Calculated properties

r2SCAN+D3(BJ) gives C₇H₇BrO₄ in P-1 a formation energy of -0.55 eV per atom.